Simulation summary

| compound | symmetry | method | remark | result |
|---|---|---|---|---|
| YHf$_{2}$Ir$_{3}$ | P4/mmm, tetragonal | r2SCAN | - | interband ε2 (0.5 eV) 51; interband ε2 (0.75 eV) 32; interband ε2 (1 eV) 45; interband ε2 (1.25 eV) 33; interband ε2 (1.5 eV) 27; interband ε2 (2 eV) 18 |
| Y$_{6}$Mg$_{5}$Zn | Cmmm, orthorhombic | r2SCAN | - | electrons per atom (filled shells, Y 4d) 2.5; band centre from the Fermi level (filled shells, Y 4d) -1.15 eV; electrons per atom (filled shells, Zn 3d) 9.9; band centre from the Fermi level (filled shells, Zn 3d) -6.90 eV |
| TlPuGeS$_{4}$ | P$\bar{1}$, triclinic | HSE06 | - | theoretical least direct gap 2.53 eV |
| K$_{2}$CaMgH$_{6}$ | Fm$\bar{3}$m, cubic | r2SCAN | - | electron effective mass 0.57 m_e |
| Hf$_{2}$TiZn | P4/mmm, tetragonal | r2SCAN | - | sizes of spin moments (with spin-orbit coupling, Ti) 1.12 μB |
| Ni$_{2}$S | C2/c, monoclinic | r2SCAN | - | quadrupole coupling size (S) 1.93 MHz; highest NQR line (S) 1.03 MHz |
| Fe$_{2}$AsSe$_{3}$ | Pm, monoclinic | r2SCAN | - | magnetic moment 0.00 μB/atom |
| Fr$_{2}$HF | I4$_{1}$/amd, tetragonal | r2SCAN + SOC | - | valence spin splitting 0.00 meV; valence spin splitting coefficient α 0.00 eV Å; conduction spin splitting 0.00 meV; conduction spin splitting coefficient α 0.00 eV Å |
| Li3Mg5PbBi3 | R3m | r2SCAN shifted to the HSE06 gap + SOC | - | refractive index at 589 nm (across c) 3.91; refractive index at 589 nm (along c) 3.92 |
| S$_{8}$O (octasulfur monoxide) | Pca2$_{1}$, orthorhombic | r2SCAN+rVV10 shifted to the HSE06 gap | - | onset of direct absorption at 1 per μm 3.30 eV; theoretical onset above band gap 0.10 eV; onset of direct absorption at 10 per μm 3.50 eV; direct absorption at 589 nm 0.00 per μm; efficiency of an ideal solar cell 0.5 μm thick by direct absorption 2.1 % |
| 6H-perovskite Ba$_{3}$LuRu$_{2}$O$_{9}$ | - | r2SCAN | - | distance to the next valence band of its spin 0.11 eV |
| SrMg5Au3 | Cmcm | r2SCAN | - | formation energy -0.52 eV/atom |
| Ca2YbSb2 | P-3m1 | r2SCAN+rVV10 | - | volume 32.6 Å³/atom |
| SrCa$_{2}$Pt$_{9}$ | R$\bar{3}$m, rhombohedral | r2SCAN | metallic, and in good metals electrons carry most of the heat | bulk over shear modulus 2.43; longitudinal sound speed 4.18 km/s; transverse sound speed 2.15 km/s; mean sound speed 2.41 km/s; Debye temperature 271 K; minimum lattice thermal conductivity 0.67 W/(m K) |
| CsTaNiS3 | P21/m | r2SCAN | - | nearest neighbours (Ni–S) 2.23 Å; nearest neighbours (Ta–S) 2.37 Å; nearest neighbours (Cs–S) 3.42 Å |
| Al$_{2}$Se$_{3}$ (aluminum selenide) | P2$_{1}$/c, monoclinic | r2SCAN+rVV10 | - | mean Bader charge (Al) 2.22 e; mean Bader charge (Se) -1.48 e |